Q: What does r²SCAN+D3(BJ) give for rhombohedral Sc3In2GaN6 in R3 (remark: doubtful)?
A: The hole mass (harmonic mean over directions) is 2.014 m_e.